First-principles data

Within r2SCAN meta-GGA, 4H-SnS2 (P63mc) (carriers: electrons, per-atom: 0.05) is found to have a superconducting temperature with 0.05 electrons per atom in r2SCAN of 7.3 K, a superconducting temperature by anisotropic theory with 0.05 electrons per atom in r2SCAN of 7.5 K, an electron-phonon coupling λ with 0.05 electrons per atom in r2SCAN of 0.67 and a logarithmic mean energy of the phonons that couple with 0.05 electrons per atom in r2SCAN of 21.2 meV.
Within r2SCAN meta-GGA, zinc blende aluminium arsenide (F-43m) (carriers: electrons, per-atom: 0.05) is found to have a superconducting temperature with 0.05 electrons per atom in r2SCAN of 0.0 K, a superconducting temperature by anisotropic theory with 0.05 electrons per atom in r2SCAN of 0.0 K, an electron-phonon coupling λ with 0.05 electrons per atom in r2SCAN of 0.204 and a logarithmic mean energy of the phonons that couple with 0.05 electrons per atom in r2SCAN of 23.4 meV.
ZrSnO4 (P2/c) (carriers: electrons, per-atom: 0.05) was studied in r2SCAN meta-GGA, where its superconducting temperature with 0.05 electrons per atom in r2SCAN equals 25.2 K, its superconducting temperature by anisotropic theory with 0.05 electrons per atom in r2SCAN equals 28.1 K, its electron-phonon coupling λ with 0.05 electrons per atom in r2SCAN equals 1.10 and its logarithmic mean energy of the phonons that couple with 0.05 electrons per atom in r2SCAN equals 26.7 meV.
Within r2SCAN meta-GGA, SbSiTe₃ (R-3) (carriers: electrons, per-atom: 0.05) is found to have a superconducting temperature with 0.05 electrons per atom in r2SCAN of 9.8 K, a superconducting temperature by anisotropic theory with 0.05 electrons per atom in r2SCAN of 10.1 K, an electron-phonon coupling λ with 0.05 electrons per atom in r2SCAN of 1.58 and a logarithmic mean energy of the phonons that couple with 0.05 electrons per atom in r2SCAN of 6.1 meV.
Ag2O3 (Fdd2) (carriers: electrons, per-atom: 0.05) was studied in r2SCAN meta-GGA, where its superconducting temperature with 0.05 electrons per atom in r2SCAN equals 0.4 K, its superconducting temperature by anisotropic theory with 0.05 electrons per atom in r2SCAN equals 0.5 K, its electron-phonon coupling λ with 0.05 electrons per atom in r2SCAN equals 0.34 and its logarithmic mean energy of the phonons that couple with 0.05 electrons per atom in r2SCAN equals 30.2 meV.
Within r2SCAN meta-GGA, PbPr₂S₄ (I-42d) (carriers: electrons, per-atom: 0.05) is found to have a superconducting temperature with 0.05 electrons per atom in r2SCAN of 4.2 K, a superconducting temperature by anisotropic theory with 0.05 electrons per atom in r2SCAN of 4.2 K, an electron-phonon coupling λ with 0.05 electrons per atom in r2SCAN of 0.69 and a logarithmic mean energy of the phonons that couple with 0.05 electrons per atom in r2SCAN of 11.7 meV.